Calculated properties

Compound; Symmetry; Case; Theory; Remark; Result
baddeleyite-type hafnium dioxide; -; complex formed by zirconium at the hafnium position and fluorine in an interstitial position, charge -1, atom: Zr with 7 O at 2.07 to 2.36 Å and 1 F at 2.43 Å, part of the defect; HSE06 ΔSCF on r2SCAN geometries; such values missed their lab check, which had only other elements; Zr 3d core-level binding energy shift relative to substitutional Zr on the Hf site in charge state 0 0.08 eV
gaseous Cu(MeCp)2; -; name: bis(methylcyclopentadienyl)copper; ωB97M-V without VV10//ωB97X-D3(BJ); -; permanent dipole moment 0.69 D
W(001)/orthorhombic Hf0.5Zr0.5O2/W(001) stack; -; "W atom (bonded to 8 W at 2.51 to 3.32 Å and 2 Hf at 3.04 to 3.53 Å; 2.0 Å from the defect's centre; in the electrode's outer plane that the polarization points towards) at an O vacancy (2.0 Å into the orthorhombic Hf0.5Zr0.5O2 from the electrode's outer plane that the polarization points towards) in a stack"; r2SCAN ΔSCF; "atoms' shifts narrowly missed their lab check; one small model of the interface"; ΔE_B(W 4f) relative to the same atom in the defect-free system -0.26 eV
4H-carborundum; P63mc; niobium at the silicon position, ground-state configuration in each charge state; DD-r2SCAN; not checked against measurements; "E(0/+) - E_VBM 2.22 eV; pressure coefficient of the energy separation from the VBM up to the (+1/0) level 9 meV/GPa; d(E_C − E_T)/dp, +1/0 level -6 meV/GPa"
monoclinic zirconium oxide; P21/c; complex formed by titanium at the zirconium position and a vacant oxygen site, charge 0, spin 1, on the O site with 3 Zr at a mean 2.09 Å, about C1 symmetry, nucleus: Ti with 6 O at 2.04 to 2.28 Å, part of the defect and with the most spin; HSE06; "transition-metal guests' couplings missed their lab check; much of the isotropic part may be the PAW potential's error; the orbital term is left out, and may be large"; "principal titanium-47 hyperfine parameter closest to zero 0.76 MHz; intermediate-magnitude principal value of the ⁴⁷Ti hyperfine tensor 9.48 MHz; principal titanium-47 hyperfine parameter of greatest magnitude 30.9 MHz; core-polarization contribution to the ⁴⁷Ti isotropic hyperfine coupling 35.7 MHz"
SiBCN glass (H atomic fraction 8%, model stoichiometry Si28B24N54C8H10); -; reaction B-N + CH3OH → B-OCH3 + H-N of one molecule with one B-N bond, selected typical bond: 1.51 Å, target B coordination: 2 N and 1 C, leaving N coordination: 1 B and 2 Si, angles to the bond at that N: 124°, 140°; transition-state theory on r2SCAN+rVV10; "not checked against measurements; the glass is a bond-switching model; this glass's gap and easiest reactions may be those of defects; the attacked bond doesn't fully break; no tunnelling or back reaction"; "decadic logarithm of the rate coefficient in s⁻¹ for a molecule in the site neighbouring the bond at 400 °C -8.7; log10 per-bond rate (s⁻¹, equilibrated with 1 bar of gas, 400 °C) -12.1; decadic logarithm of the rate coefficient in s⁻¹ for a molecule in the site neighbouring the bond at 900 °C -0.4; log10 per-bond rate (s⁻¹, equilibrated with 1 bar of gas, 900 °C) -5.5"
amorphous In-Ga-Zn oxide (In:Ga:Zn = 1:2:1); -; metal with a share of the trapped electrons at an O vacancy (charge 0); r²SCAN; "such values missed their lab check, which had only other elements; a learned potential made the glass; some sites include a lasting rearrangement of the glass"; "¹¹⁵In NMR quadrupolar coupling magnitude abs(C_Q), averaged over 17 In sites 285 MHz; min abs(C_Q) for ¹¹⁵In over 17 sites where that atom is In 88 MHz; ¹¹⁵In C_Q magnitude (max. of 17 In sites) 396 MHz; ¹¹⁵In NQCC (C_Q) magnitude scatter (1σ, N = 17 In sites) 85 MHz; ¹¹⁵In NMR quadrupolar coupling magnitude abs(C_Q), averaged over the 3 sites with 3 In–O bonds each 369 MHz; ¹¹⁵In NMR quadrupolar coupling magnitude abs(C_Q), averaged over the 10 sites with 4 In–O bonds each 303 MHz"
reaction Zr(MeCp)(CH3)* → Zr(CH3)* + (MeCp)* on Al-terminated D023-ZrAl3(110); -; -; RPBE//rev-vdW-DF2; this method puts whole depositions too far uphill; reaction energy at infinite separation of the adsorbed species 1.26 eV
otherwise clean Ge(001)-2×1 under +1.5% in-plane strain; -; "reaction SiH2Cl* → SiH2* + Cl* (decomposition of an adsorbed fragment; the group's Cl moves to a surface Ge atom that is three or more bonds from its site, and its Si atom bonds to a surface Ge atom that is two bonds from its site) at the two atoms of one dimer (Ge-SiH2Cl and Ge-Cl), lateral cell area of 2.64 nm²"; r2SCAN+rVV10; not checked against measurements; best-site reaction energy to the product, among the sites sampled 0.02 eV
t-ZrO2 (101) slab in vacuum (P42/nmc, 6 cation layers); -; indices based on a 3.6 × 3.6 × 5.2 Å cell, 2 H2O uptake on each face, 2 Y on the Zr sublattice with 1 O vacancy per 45 Å² cell, dopants in the innermost layers; r2SCAN+rVV10; not checked against measurements; "layer-resolved mean bond-vector change on doping, cation layer 1 from either surface, face-averaged 0.08 angstrom; layer-resolved mean bond-vector change on doping, cation layer 2 from either surface, face-averaged 0.25 angstrom; layer-resolved mean bond-vector change on doping, cation layer 3 from either surface, face-averaged 0.23 angstrom"
wurtzite gallium(III) nitride; P63mc; complex formed by magnesium at the gallium position and lithium in an interstitial position, charge 0, atom: Mg with 4 N at 1.96 to 2.11 Å and 1 Li at 2.30 Å, part of the defect; PBEsol ΔSCF on r2SCAN geometries; "such values missed their lab check, which had only other elements; the frozen core may make Mg's shifts 10 to 20% too large"; Mg 2p core-level binding energy shift relative to substitutional Mg on the Ga site in charge state -1 0.63 eV
initially clean anatase TiO2(001) after substitution of 3.1 O atoms per nm², each by 2 Br; -; A = 1.28 nm² per surface cell; r2SCAN+rVV10; "a rebuilt layer, which a real surface needn't reach; the starting surface has a lower form"; vacuum-level shift ΔE_vac from the unmodified surface, with the slab-interior potential as reference 1.19 eV
α-cristobalite SiO2(101) with 4.9 single silanols per nm², after adding 4.9 HCl per nm²; -; one impact of a neutral 25 eV Ar atom, incident along the normal, on a line that passes 1.69 Å from H 0.7 Å above the top and 1.79 Å from O at the top, slab at 0 K; r2SCAN molecular dynamics; one trajectory, not a mean; "maximum depth d_max of Ar below the topmost host atom (negative above it) 1.70 angstrom; distance of closest approach between the projectile and any Cl atom 2.33 angstrom; distance of closest approach between the projectile and any H atom 1.70 angstrom; distance of closest approach between the projectile and any O atom 1.96 angstrom; distance of closest approach between the projectile and any Si atom 1.64 angstrom; maximum E_recoil over all Si atoms of the slab 2.10 eV"
gaseous LaCl2(OEt); -; name: dichloro(ethoxo)lanthanum; binary-encounter-Bethe (BEB) theory on G0W0 levels//ωB97X-D3(BJ); not checked against measurements; "electron-impact total ionization cross section (TICS) at 100 eV 19.6 Å²; electron-impact total ionization cross section (TICS) at 200 eV 15.4 Å²; electron-impact total ionization cross section (TICS) at 500 eV 8.89 Å²; electron-impact total ionization cross section (TICS) at 1000 eV 5.36 Å²"
clean ruthenium (0001) surface; -; ordered monolayer of the carboxylic acid C12H25NO2 (R-COOH → RCOO* + ½ H2, R = 11-aminoundecyl), surface density 4.54 molecules per nm², 2 in each cell; rev-vdW-DF2; "this kind of calculation missed its lab check; such tilts were far too large"; tail tilt ⟨θ⟩ from the surface normal 40 deg
Cu in place of one Al atom in the top plane of the Al-terminated NiAl(100) surface; -; -; RPBE on rescaled rev-vdW-DF2 geometries; the same calculation in rev-vdW-DF2 missed its lab check on pure metals; E_seg (vs. equivalent site 5.7 Å deep, negative when this site is preferred) -0.92 eV
F-43m AlSb containing 5.4×10²⁰ cm⁻³ of Ge_Al defects (3.12% of Al sites); -; r2SCAN+rVV10 cell dimensions of the dopant-free crystal, periodic dopants in the neutral charge state, local point group -43m; r²SCAN; not checked against measurements; "mean Ge nearest-neighbour bond length 2.725 angstrom; Ge off-center displacement 0.00 angstrom; magnetic moment per impurity atom 0.23 μ_B; mean nearest-neighbour distance at the substitution site in the pristine host 2.667 angstrom"
non-crystalline In–Ga–Zn oxide with [In]:[Ga]:[Zn] = 3:2:1; -; "In atom (bonded to 5 O; to 6 O without the defect; 2.94 Å from the defect) at interstitial H (charge -1; as H on metal; nearest metals In at 1.8 Å, Ga at 2.4 Å, Ga at 2.9 Å, In at 2.9 Å and Zn at 3.0 Å)"; HSE06 on r2SCAN geometries; "such values missed their lab check, which had only other elements; a learned potential made the glass; usually not the lowest form at this charge"; ¹¹⁵In NMR quadrupolar coupling parameter C_Q 250 MHz
the aqueous oxidation of the Ge-Ge bond of GeH2(GeH3)-GeH3 (a cluster model of germanium) by HO2⁻; -; 4 further explicit waters, etchant at 1 mol/L, one-step oxidation; ωB97M-V/SMD//B3LYP-D4; this method missed its lab check; "complexation free energy at 25 °C (reactant complex minus separated reactants) 15.6 kJ mol⁻¹; relative free energy of the product complex (PC) at 25 °C, with the sum of the isolated reactants set to zero -321.0 kJ mol⁻¹"
Ti2N (dititanium nitride); P42/mnm; vacancy-mediated yttrium diffusion, substitutional on the Ti site, paired with a Ti vacancy, chemical potentials limited by the elemental phases or spontaneous vacancy formation, competing compounds neglected; optB86b-vdW on r2SCAN geometries; "the same calculation in r2SCAN missed its lab check; diffusion in real samples may be far faster"; "Ti-rich activation energy for diffusion via equilibrium vacancies 5.91 eV; N-rich activation energy for diffusion via equilibrium vacancies 3.74 eV"
alpha-gallia; R-3c; manganese in an interstitial position; DD-RSH-CAM; "a lower state may be missing; this method missed its lab check on levels"; free-to-bound emission linewidth at 300 K (hole capture in charge state +2) 0.85 eV
GaAs(110) with OH singly bound to each top Ga and H singly bound to each top As; -; etch step *AsH + HCl(g) → Cl (on 1 Ga) + *AsH-H (HCl splitting its H-Cl bond), A = 1.35 nm² per surface cell; HSE06-D3(BJ)//r2SCAN+rVV10; "not checked against measurements; the surface is metastable, as it has a lower form"; reaction energy referenced to the separated reactants -0.05 eV
transition state in the aqueous cleavage of the Ge-Si bond of Ge(SiH3)(OH)2-SiH3 (a cluster model of SiGe) by HF; -; "1 further explicit water, etchant at 1 mol/L, direct path with no adduct; at this point: Ge-F forms, Ge-Si breaks and H transfer"; B3LYP-D4/C-PCM; -; "Ge–Si(leaving group) distance 2.770 angstrom; unsigned wavenumber of the imaginary mode 1087 1/cm; Ge-F distance (forming bond) 2.741 angstrom; angle of the bond being formed to the leaving-group bond 66 deg"
MgZnO2 (Pmc21) with Mo on 6.25% of the Mg sites (1.3×10²¹ cm⁻³); -; ordered alloy, periodic array of neutral dopants, at the undoped r2SCAN lattice, site symmetry 1, no spin-orbit coupling; TASK on r2SCAN geometries; "not checked against measurements; another form is close in energy, and other methods may prefer it; its carriers are neither clearly free nor bound"; "calculated band center of the lowest spin-majority impurity band in the band gap, measured from the valence band maximum 2.49 eV; calculated minimum energy of the lowest spin-majority impurity band in the band gap, measured from the valence band maximum 2.48 eV; calculated maximum energy of the lowest majority-spin defect band in the gap above the valence band edge 2.49 eV; filling of the lowest majority-spin dopant-induced band inside the gap 100 %; share on Mo of the lowest majority-spin impurity band in the gap 79 %; fraction on the neighbours of Mo of the lowest majority-spin impurity band in the gap 15 %"
single Fe atom adsorbed at a close-packed step of Ag(100); -; -; RPBE; "the same calculation in r2SCAN+rVV10 missed its lab check on metal adatoms; the adatom is metastable, as it's lower once it enters or rearranges the surface"; adsorption energy of the adatom attached to the step from the lower terrace, free-atom reference (negative = bound) -2.261 eV
a free-standing (001) film of 6 cation layers cut from monoclinic (P21/c) HfO2; -; 2×1 cell, bare, doped with 2 Lu for Hf and 1 O vacancy per 53 Å² cell, dopants in the second cation layer; r2SCAN on r2SCAN+rVV10 geometries; "the same calculation in r2SCAN+rVV10 missed its lab check; includes a move of the O vacancy to the surface"; E_seg(Lu) vs. slab center, negative means segregation is favored -0.464 eV per Lu
second transition state in the aqueous cleavage of the Si-Cl bond of Si(SiH3)3-Cl (a cluster model of silicon after a halogen's etch) by water; -; "2 further explicit waters, in pure water, associative path; at this point: Si-Cl breaks and H transfer"; ωB97M-V/SMD//B3LYP-D4; -; "Si-Cl WBO (bond to leaving group) 0.23; intrinsic atomic orbital (IAO) charge on the Si center 0.39 e; q_IAO(leaving Cl) -0.71 e"
non-crystalline In-Ga oxide of metal composition In:Ga = 1:5; -; O atom (bonded to 1 In and 2 Ga at 1.86 to 2.10 Å), quenched structure 7, no defects; LAK on r2SCAN geometries; "such values missed their lab check; a learned potential made the glass"; ¹⁷O quadrupole coupling C_Q (eQV_zz/h) 4.30 MHz
CH3* → CH2* + H* on Al3Sc(111), Al/Sc termination, 8.6 CH3 per nm² precoverage; -; lateral cell area: 1.16 nm²; r2SCAN+rVV10//rev-vdW-DF2; not checked against measurements; reaction energy at infinite separation of the adsorbed species 0.02 eV
InGaZnO4 (indium gallium zinc oxide); -; primary O recoil, layered, ordered Ga/Zn sites, lattice constants b < a < c, 2 Ga + 2 Zn neighbours, 182 atoms, T = 0 K, PKA direction [0.08 1 0.03], 40° from the nearest bond direction, impact parameter 0.6 Å on the O atom 3.2 Å along the path, single run with E_PKA = 17.2 eV; r2SCAN molecular dynamics; -; final displacement of the primary knock-on atom 3.7 angstrom
transition state of the gas-phase reaction Ru(C2H5)Cp(CO)2 + Si(OH)(OSiH3)3 → Ru(OSi(OSiH3)3)Cp(CO)2 + C2H6; -; "singlet path, step 2 of 2; second reactant: a molecular model of a lone silanol; surface modeled: silica"; ωB97X-D3(BJ); -; "imag. freq. (abs. value) 126 1/cm; bond length d_Ru–H of the additional bond between the two reacting species 2.01 angstrom; Ru-H Mayer bond order (extra bond between the reactants) 0.14; Σq_Hirshfeld (atoms of reactant 1) 0.63 e"
free-standing α-Al2O3(10-10) slab (corundum, R-3c) with 8 cation layers; -; indexing cell 4.8 × 4.8 × 13.0 Å, 2×1 surface supercell, bare faces, 1 Y-for-Al substitution per 123 Å² cell, centrally placed dopants; r2SCAN+rVV10; not checked against measurements; "layer-resolved mean bond-vector change on doping, cation layer 1 from either surface, face-averaged 0.04 angstrom; layer-resolved mean bond-vector change on doping, cation layer 2 from either surface, face-averaged 0.05 angstrom; layer-resolved mean bond-vector change on doping, cation layer 3 from either surface, face-averaged 0.07 angstrom; layer-resolved mean bond-vector change on doping, cation layer 4 from either surface, face-averaged 0.08 angstrom"